Simulation summary

PbZrO₃ (space group Pbam, orthorhombic), Cr(Pb) defect, site 4g, CN = 4 (O), d_avg = 2.50 Å, Δμi = 0 vs. the pure elements by r2SCAN with HSE06 band edges (remark: not checked against measurements) => formation energy ΔEf with the Fermi level at the center of the bandgap -0.77 eV, favored charge state for the Fermi level at the gap center 1 e
zinc-blende ZnS (space group F-43m), Fe on Zn's site, with the pure elements as reservoirs by HSE06 (remark: a hybrid suits this metal reservoir poorly; not checked against measurements) => formation energy ΔEf with the Fermi level at the center of the bandgap 0.32 eV, favored charge state for the Fermi level at the gap center 0.00 e, formation energy at the VBM for charge state +1 -0.35 eV, formation energy at the VBM for charge state 0 0.32 eV, formation energy at the VBM for charge state -1 3.53 eV
zinc-blende InSb (space group F-43m), Sr on In's site, with the pure elements as reservoirs by HSE06 (remark: an unsure finite-size correction; not checked against measurements) => formation energy ΔEf with the Fermi level at the center of the bandgap 0.41 eV, favored charge state for the Fermi level at the gap center -1 e, formation energy at the VBM for charge state 0 0.44 eV, formation energy at the VBM for charge state -1 0.59 eV
cubic La₂O₃ (space group Ia3̄, cubic), Auᵢ defect, Δμi = 0 for all elements, relative to the elemental phases by HSE06 (remark: a lower state may be missing; not checked against measurements) => formation energy ΔEf with the Fermi level at the center of the bandgap 2.99 eV, favored charge state for the Fermi level at the gap center 1 e, formation energy at the VBM for charge state +3 -1.89 eV, formation energy at the VBM for charge state +1 0.51 eV